Formula; Case; Functional; Remark; Result
gaseous furan⁺; doublet, cation of: furan; ωB97X-D3(BJ); -; "bond length r(C-H) 1.080 angstrom; minimum C-C bond length 1.377 angstrom; C-C bond length (max.) 1.411 angstrom; bond length r(C-O) 1.343 angstrom"
Si vacancy with added 3 H near the interface of SiO2 on the polar faces of 4H-SiC; distance from interface 1 3.2 Å, within 4H-SiC, (0001) Si-face in contact with SiO2; r2SCAN; "one site in one model; this method missed its lab check"; "carbon-hydrogen bond length, charge state -1 1.085 angstrom; harmonic C-H stretch frequency at charge -1 3128 1/cm; anharmonically corrected C-H stretching frequency, q = -1 2998 1/cm; C-D stretch frequency in the harmonic approximation, charge state -1 2296 1/cm; anharmonic C-D stretch wavenumber at charge state -1 2226 1/cm"
gaseous H2CN; name: methaniminyl radical; ωB97X-D3(BJ); -; "bond length r(C-H) 1.098 angstrom; d(C–N) 1.239 angstrom"
gaseous EtNH2; name: ethylamine; ωB97X-D3(BJ); -; "bond length r(C-H) 1.095 angstrom; carbon–carbon distance 1.528 angstrom; bond length r(C-N) 1.462 angstrom; bond length r(N-H) 1.014 angstrom"